Within r²SCAN, a free-standing 0.43 nm thick (10-10) film of Cu2Al3 (P-3m1) (4 atomic layers, both faces Al-terminated) is found to have a density of states at the Fermi level of 0.370 states/(eV atom).

An O atom (bonded to 2 In and 1 Ga at 1.89 to 2.17 Å) in amorphous indium gallium oxide with an atomic In:Ga ratio of 1:2 (undefected host, quenched structure no. 6) was studied in r2SCAN with semicore states (remark: such values missed their lab check; a learned potential made the glass), where its nuclear quadrupole coupling constant C_Q of ¹⁷O equals 5.18 MHz.

Os incorporated on the Al sublattice in w-AlN (overall spin moment 2 μB when the defect charge is +3, 1 μB when it is +2) was studied in HISS (remark: such values missed their lab check), where its relaxation energy in charge state +3, from the equilibrium geometry of charge state +2 equals 0.76 eV, its Huang–Rhys factor on the q = +3 potential energy surface, starting from the q = +2 structure equals 17, its effective mode energy in charge state +3, one-dimensional +3/+2 configuration coordinate equals 36 meV, its relaxation energy in charge state +2, from the equilibrium geometry of charge state +3 equals 0.77 eV, its Huang–Rhys factor on the q = +2 potential energy surface, starting from the q = +3 structure equals 17 and its effective mode energy in charge state +2, one-dimensional +3/+2 configuration coordinate equals 37 meV.

Within ωB97M-V/SMD//B3LYP-D4, the aqueous cleavage of the Si-N bond of SiF2-NH in the ring SiF2NH(SiH2NH) (a cluster model of silicon nitride) by HF (3 further explicit waters, etchant at 1 mol/L, associative path) (remark: this method missed its lab check) is found to have an electronic energy ΔE of the prereaction complex referenced to the free reactants of -19.1 kJ/mol, an electronic energy change from the isolated reactants to the first TS (silicon–fluorine bond formation and hydrogen transfer) of -14.0 kJ/mol, a first-intermediate (adduct) electronic energy relative to the free reactants of -40.3 kJ/mol, an electronic energy ΔE of the second TS (transfer of 2 H) measured from the separated reactants of -38.6 kJ/mol, an electronic energy of the addition intermediate Int2 relative to the separated-reactant asymptote of -134.0 kJ/mol and a relative electronic energy of TS3 (Si-N scission, separated reactants set to zero) of -126.5 kJ/mol.

A pair made of S incorporated on the O sublattice and Na in an interstitial position in quartz (SiO$_{2}$) (P3$_{2}$21) (energetically preferred configuration in each charge state) was studied in HSE (remark: the supercell may bias an open shell's anisotropy; not checked against measurements), where its hydrostatic strain-induced shift in formation energy for charge state q = 0 at ΔV/V = -1.5% equals 124 meV, its hydrostatic strain-induced shift in formation energy for charge state q = 0 at ΔV/V = +1.5% equals -111 meV, its strain-induced shift in formation energy under +2% in-plane biaxial strain on (001), charge state q = 0 equals -262 meV, its formation enthalpy change of the defect in charge state 0 with uniaxial loading along [100] to -1% strain, preferred orientation equals 46 meV and its formation enthalpy change of the defect in charge state 0 with uniaxial loading along [100] to +1% strain, preferred orientation equals -125 meV.

aluminum and molybdenum co-doped HfO$_{2}$, monoclinic P21/c polymorph, 6.25% and 3.12% of cation sites respectively (relaxed lattice parameters and positions (zero stress), one Hf$_{29}$Al$_{2}$MoO$_{64}$ SQS, no configurational averaging) was studied in DFT-LDA (remark: not checked against measurements), where its tr(ε$_{∞}$)/3 equals 5.08.

Within DD-PBE0 on HSE06 geometries, a pair made of C incorporated on the O sublattice and Ge incorporated on the Al sublattice in sapphire (Al$_{2}$O$_{3}$) (charge 0, spin 1/2, about C1 symmetry, nucleus: O with 4 Al at 1.86 to 1.99 Å, 2.74 Å from the atom with the most spin, mean of 2 alike) is found to have an isotropic hyperfine parameter a for ¹⁷O of -27.1 MHz, an anisotropic part b of the ¹⁷O hyperfine interaction (A∥ = a$_{iso}$ + 2b) of -5.93 MHz, a nuclear quadrupole coupling constant of ¹⁷O of 2.33 MHz and a site spin magnetisation (Voronoi-cell integration) of 0.039 electrons.

Within RPBE//r2SCAN+rVV10, the removal of one surface atom as NO(g) on initially bare c-TaN(100), with 1.3 N per nm² each exchanged for 2 O (surface area of 0.77 nm² per cell) (remark: not checked against measurements; a rebuilt layer, which a real surface needn't reach; an upper bound; r2SCAN+rVV10's magnetism here may be an artefact; the starting surface has a lower form) is found to have an E$_{rem}$, lowest value among the sites found, any ligands sourced from the surface of 7.74 eV.

Within harmonic transition-state theory on r2SCAN+rVV10//rev-vdW-DF2, N$_{2}$H$_{4}$* → NH$_{2}$NH* + H* on Cp-precovered Rh(111) (1.9 Cp/nm²) (in-plane cell area 1.57 nm²) (remark: the same calculation in rev-vdW-DF2 missed its lab check on clean surfaces' barriers; the slab's lower magnetic state isn't used) is found to have a log10(k$_{f}$/s⁻¹) at 200 °C of 5.5, a log10(k$_{f}$/s⁻¹) at 300 °C of 6.6, a log10(k$_{f}$/s⁻¹) at 400 °C of 7.4 and a base-10 logarithm of the per-site reverse rate constant in s⁻¹ at 300 °C and unit coverages of 2.1.

Within LAK on r2SCAN geometries, an O atom (bonded to 2 Ga and 1 Zn; to 2 Ga and 2 Zn without the defect; 2.76 Å from the defect) at an O vacancy holding two H (charge 0; as two H on metals; the missing O was bonded to 2 Ga and 2 Zn; nearest metals Ga at 2.2 Å, Ga at 2.4 Å, Zn at 2.5 Å, Zn at 2.6 Å and Ga at 3.6 Å) in amorphous gallium zinc oxide with an atomic Ga:Zn ratio of 2:1 (remark: such values missed their lab check; a learned potential made the glass) is found to have a nuclear quadrupole coupling constant C_Q of ¹⁷O of -3.36 MHz.

Within HSE06 on r2SCAN geometries, an O atom (bonded to 1 In, 2 Ga and 1 Zn; 3.97 Å from the defect) at interstitial H (charge -1; as a hydroxyl; nearest metals Ga at 2.4 Å, Zn at 2.5 Å, Ga at 2.8 Å, In at 2.8 Å and Zn at 3.0 Å) in amorphous In-Ga-Zn-O (In:Ga:Zn = 1:4:1) (remark: such values missed their lab check; a learned potential made the glass; metals trap two of the electrons, and in HSE06 such forms are almost never as stable as charge +1) is found to have a nuclear quadrupole coupling constant C_Q of ¹⁷O of 3.02 MHz.

Nb on Ga's site in GaAl3P4 (P-43m) (an ordered alloy) was studied in HSE (remark: less sure for a partly filled d or f shell; a charge may not be stable), where its (2+/+) thermodynamic transition level above the valence band edge equals 0.27 eV and its (2+/+) thermodynamic transition level below the conduction band edge equals 2.03 eV.

the Sn_Al substitutional defect at the (112) symmetric [1$\bar{1}$0]-tilt grain boundary in θ-CuAl$_{2}$ (Al substitutional site, 2.0 Å off the boundary plane, 1 solute/0.83 nm²) was studied in r²SCAN (remark: not checked against measurements), where its ΔE$_{seg}$ from a substitutional site in bulk CuAl$_{2}$ (negative = attractive) equals 0.04 eV.

Within ωB97M-V/SMD//B3LYP-D4, the H$_{3}$PO$_{4}$-induced splitting of the Si–N bond in a water-solvated silicon nitride cluster (Si(NH$_{2}$)$_{2}$(OH)-NHSiH$_{3}$) (explicit solvation by 4 further H2O, 1 mol dm⁻³ etchant, by an associative mechanism) (remark: this method missed its lab check; probably overstates the barrier, as another protonated group would leave first; ωB97M-V's Si-N barriers are far below those from measured etch rates) is found to have an effective activation Gibbs energy at 25 °C (maximum rise above the lowest preceding minimum, reactants included) of 36.2 kJ/mol and a per-bond log10 TST rate (rate in s⁻¹) for 1 M etchant at T = 25 °C of 6.4.

HI dissociation (HI* → H* + I*) on Mo$_{3}$Si(110), Si terminated, at an I precoverage of 6.7 per nm² (in-plane cell area 1.35 nm²) was studied in RPBE//rev-vdW-DF2 (remark: not checked against measurements), where its reaction energy with each species adsorbed separately equals 0.40 eV.

The recoil ejection of Mo from the surface of clean Mo(110) + 4.8 S/nm² (one trajectory following a 7.765 eV push of Mo directly away from the surface along its normal, 10 Mo-Mo and 1 Mo-S bonds holding it, 1.83 Å beneath the uppermost atom, 0.84 nm² cell at 0 K) was studied in r2SCAN molecular dynamics, where its kinetic energy of Mo along the surface normal at t = 129.74 fs equals 1.42 eV, its kinetic energy of Mo along the surface normal at t = 163.71 fs equals 0.89 eV, its kinetic energy of Mo along the surface normal at t = 206.18 fs equals 0.53 eV, its kinetic energy of Mo along the surface normal at t = 261.39 fs equals 0.32 eV and its kinetic energy of Mo along the surface normal at t = 329.33 fs equals 0.22 eV.